Computed values

ReCoB (P-62m, no. 189) by r2SCAN meta-GGA → ρ_calc 14.26 g/cm3, cohesion energy 6.31 eV atom⁻¹, density of states at the Fermi energy 0.512 per eV per atom
La3Pd3In3H2 (P-62m, no. 189), spin polarization neglected by r2SCAN meta-GGA → ρ_calc 8.02 g/cm3, cohesion energy 4.06 eV atom⁻¹, density of states at the Fermi energy 0.703 per eV per atom
Cs2Os2Mo6O27 (P-3) by r2SCAN+U → ρ_calc 3.50 g/cm3, formation energy with respect to competing phases 31 meV atom⁻¹
PoTe (Fm-3m, no. 225) by r2SCAN+rVV10 → total magnetic moment per atom 0.00 μB per atom
Li2TcBr6 (C2/m) by r2SCAN+rVV10 → largest atom-resolved magnetic moment 2.18 μB, spontaneous magnetization 0.00 T, energetic preference for ferromagnetism over the lowest-lying alternative ordering -10 meV per magnetic atom
ZnPdTeO6 (P312, no. 149), gap: HSE06, wavelength: 589, thickness: 500 by an independent-particle absorption spectrum (r2SCAN, shifted to HSE06's gap) → calculated optical absorption edge minus bandgap 0.36 eV, variation of the optical absorption onset with polarisation 0.11 eV, α at λ = 589 nm 0.00 per μm, maximum theoretical power conversion efficiency (PCE) of a solar absorber layer 500 nm thick 1.3 %, index of refraction n for 589 nm light 2.45, birefringence at 589 nm 0.292
bismuth iron oxide (BiFeO3) (Pcca, no. 54) by HSE06 hybrid DFT → ΔH_f -1.44 eV atom⁻¹
beryllium selenide (BeSe) (R3m, no. 160) by HSEsol → calculated band gap 3.87 eV [expt.: BeSe (adamantine, F-43m): band gap = 4.3 eV (300 K)]
CaCuO2Br (I4mm) by r2SCANh → ρ_calc 4.23 g/cm3
NiGa5 (I4/mcm) by r2SCAN meta-GGA → ΔH_f -0.15 eV atom⁻¹
KNaThF6 (P-3, no. 147) by HSE06 hybrid DFT → calculated smallest direct gap 9.34 eV
AgMnO3 (R-3, no. 148) by r2SCAN meta-GGA → ρ_calc 6.28 g/cm3, formation energy with respect to competing phases 42 meV atom⁻¹, cohesion energy 4.15 eV atom⁻¹, density of states at the Fermi energy 0.38 per eV per atom
Cu2GeN2 (I-42d, no. 122) by HSEsol → cell volume per atom 10.3 Å³/atom
SrCo3O6 (C2221, no. 20) by r2SCAN+U → calculated smallest direct gap 1.70 eV
Eu2FeP2 (P-3m1, no. 164) by r2SCAN+rVV10 (remark: the magnetic order is undecided) → total magnetic moment per atom 2.01 μB per atom
Cs3VSe4 (I-43m) by HSE06 hybrid DFT → calculated band gap 2.33 eV
barium disulfate (BaS2O7) (P-1, no. 2) by r2SCAN meta-GGA → cell volume per atom 18.5 Å³/atom
CaLaPb (Pnma) by r2SCAN meta-GGA → calculated band gap 0.00 eV
NiAsP (Cc, no. 9) by r2SCAN meta-GGA → ρ_calc 5.63 g/cm3, formation energy with respect to competing phases 80 meV atom⁻¹, cohesion energy 3.91 eV atom⁻¹
TaCo (Pm-3m, no. 221) by r2SCAN meta-GGA → total magnetic moment per atom 0.93 μB per atom
palladium difluoride (PdF2) (Cmmm, no. 65) by r2SCAN meta-GGA → largest atom-resolved magnetic moment 1.27 μB, spontaneous magnetization 0.00 T, energetic preference for ferromagnetism over the lowest-lying alternative ordering -68.9 meV per magnetic atom
Eu(OH)3 (P63/m) by r2SCAN meta-GGA (remark: the magnetic order is undecided) → total magnetic moment per atom 0.86 μB per atom
molybdenum(III) fluoride (MoF3) (I4/mmm, no. 139) by r2SCAN meta-GGA → ΔH_f -2.58 eV atom⁻¹
Cs5Au7As4 (P-3m1, no. 164) by HSE06 hybrid DFT → calculated band gap 1.71 eV
Ni2CdB2 (Cmmm) by r2SCAN meta-GGA → total magnetic moment per atom 0.00 μB per atom
MnIn2SnP4 (I-4, no. 82) by r2SCAN meta-GGA → modulus of rigidity 31 GPa, Young's modulus of elasticity 81 GPa
SnVO4 (Cmmm, no. 65) by r2SCAN+U → ρ_calc 5.91 g/cm3, formation energy with respect to competing phases 23 meV atom⁻¹
ScCoNiAl (F-43m) by r2SCAN meta-GGA → ΔH_f -0.55 eV atom⁻¹
lanthanum tungsten nitride (LaWN3) (C2/m, no. 12) by r2SCAN meta-GGA → ΔH_f -1.12 eV atom⁻¹
Rb2K2O(O2) (C2/m, no. 12) by r2SCAN+rVV10 → ΔH_f -1.15 eV atom⁻¹
spinel cobalt ferrite (Fd-3m, no. 227), transition: Curie by r2SCAN+U fit to orders → Curie-Weiss temperature from energy mapping -308 K, spin-wave bandwidth (total-energy mapping method) 89 meV, spin stiffness D (fit to magnetic orderings) 109 meV Å² [expt.: Curie-Weiss temperature = 812 K (inverse spinel)]
BaLaNiRuO6 (R3, no. 146) by r2SCAN+U → ρ_calc 7.02 g/cm3, formation energy with respect to competing phases 9 meV atom⁻¹